Calculated properties

| compound | space group | system | measured | method | remark | result |
|---|---|---|---|---|---|---|
| MnS2 | Pa-3 | (001) surface, 5.4 Å film | - | DFT (PBE) | doubtful | density of states within about 0.2 eV of the Fermi level 0.142 states/eV per atom; spin polarisation near the Fermi level -99.46 % |
| (100) orthorhombic InAl2Sb3 surface | Imm2 | 6.7 Å film | - | r2SCAN meta-GGA | - | surface energy 0.60 J/m2 |
| orthorhombic In2Ga4P3Sb3 | Pmm2 | neutral Sb monovacancy (site 2 of 2), 24-atom cell | - | DFT (PBEsol) | - | density of states within about 0.4 eV of the Fermi level 0.194 states/eV per atom |
| cubic Au3Cu | Pm-3m | Zn incorporated on the Cu sublattice, 1 in 8 | - | SevenNet-l3i5 (machine-learned potential) | - | substitution energy -0.64 eV |
| Na2ReIBr5 | - | sheet | - | HSE06 hybrid DFT | - | largest spin moment on one atom 2.655 μB |
| (11-20) rhombohedral TiHfCN surface | R3m | 4.7 Å film | - | r2SCAN+SOC | - | work function 3.48 eV |
| trigonal ordered Hg0.5Zn0.5Se | P3m1 | - | - | Stillinger-Weber (force field) | - | volume 25.3 Å³/atom |
| (110) zinc-blende Si0.5Sn0.5 surface | - | 4.3 Å film, hydrogen-capped | - | DFT (PBEsol) | - | ionization energy 4.99 eV |
| (0001) rhombohedral GaAlO3 surface | R-3 | 4.5 Å film | - | DFT (PBE) | - | electron affinity 3.20 eV |
| (110) B2 MgY surface | - | 13.4 Å film | - | DFT-LDA | - | density of states within about 0.2 eV of the Fermi level 1.157 states/eV per atom |
| (010) orthorhombic PbSn3O8 surface | Cmmm | 10.4 Å film | - | PBE+D3(BJ) | doubtful: it includes the strain energy of another functional's geometry | surface energy 1.16 J/m2 |
| monoclinic Hf6C5N | C2/m | - | - | DFT-LDA | doubtful: it includes the strain energy of another functional's geometry | formation energy -1.27 eV/atom |
| (10-10) delafossite InCuO2 surface | R-3m | 5.8 Å film | - | DFT (PBE) | - | surface energy 1.18 J/m2 |
| 4H-stannic sulfide | - | sheet, 3 layers | SnS2 (P-3m1): ionisation energy 6.44 eV (single crystal, 300 K, slight surface contamination, possible band bending, XPS) | DFT-LDA | doubtful | ionization energy 6.73 eV |
| rhombohedral germanium(II) selenide | - | - | GeSe (Pnma): formation enthalpy -50.3 kJ/mol, or -0.261 eV/atom (298.15 K, fluorine combustion calorimetry) | DFT (PBEsol) | doubtful: it includes the strain energy of another functional's geometry | formation energy -0.24 eV/atom |
| scheelite-type zirconium orthogermanate | - | Ga incorporated on the Ge sublattice, 1 in 4 | - | DFT (PBE) | - | net spin moment of the cell 1 μB; largest spin moment on one atom 0.070 μB |
| SnBiSbTe4 | - | neutral Te vacancy (next to 3 Sb and 3 Sn) in a sheet, 28-atom cell | - | HSE06@PBE | - | calculated widest gap near the Fermi level 0.316 eV; calculated gap between filled and empty levels 0.210 eV |
| PdNiSi2 | Pmn21 | (100) surface, 5.1 Å film | - | DFT (PBE) | - | surface energy 1.40 J/m2 |
| rhombohedral ordered Hf0.5Ti0.5Si | R-3m | Nb incorporated on the Ti sublattice, 1 in 8 | - | PET-MAD-S 1.6 (machine-learned potential) | - | substitution energy 0.37 eV |
| tetragonal Ac2O2BrCl | P4mm | Se incorporated on the Cl sublattice, 1 in 4 | - | r2SCANh+D4 | - | calculated widest gap near the Fermi level 3.447 eV; calculated gap between filled and empty levels 1.302 eV; net spin moment of the cell 1 μB; largest spin moment on one atom 0.666 μB |
| (11-20) rhombohedral HgMgSeTe surface | R3m | 13.5 Å film | - | DFT (PBEsol) | - | electron affinity 4.36 eV |
| rhombohedral Cd5SSe2Te2 | R3m | - | - | Stillinger-Weber (force field) | - | lowest optical phonon at the zone centre (negative if imaginary) 36.36 cm⁻¹ |
| tetragonal InAlGa2As4 | P-42m | - | - | r2SCAN meta-GGA | - | volume 24.1 Å³/atom |
| trigonal W3S4Se2 | P3m1 | neutral native Se interstitial, 36-atom cell | - | r2SCAN+rVV10 | - | calculated widest gap near the Fermi level 0.421 eV; calculated gap between filled and empty levels 0.421 eV |
| monoclinic Bi2Sb2SeS3Te2 | Pm | - | - | HSE06@PBE | - | calculated band gap 1.20 eV |
| Mg3Zn2O5 | C2/m | - | - | DFT (PBEsol) | - | volume 9.5 Å³/atom |
| (10-10) trigonal ScInGa2O6 surface | P-3m1 | 8.6 Å film | - | SevenNet-0 (machine-learned potential) | - | surface energy 0.86 J/m2 |
| tetragonal Ba2ZrHfO6 | P4/mmm | - | - | HSE06@PBE | - | calculated band gap 5.15 eV |
| monoclinic MoReS4 | Pm | - | - | rev-vdW-DF2 | - | density of states within about 0.2 eV of the Fermi level 0.490 states/eV per atom |
| (110) orthorhombic HfSnS4 surface | Imma | 10.2 Å film | - | DFT (PBE) | - | electron affinity 5.03 eV |
| Sn4S7Se | Pm | - | - | r2SCAN+D3(BJ) | - | lattice constant a 6.370 Å; lattice constant b 3.681 Å; lattice constant c 11.98 Å |
| SrIn2SbP | P63mc | (11-20) surface, 6.6 Å film | - | DFT (PBE) | - | work function 3.96 eV |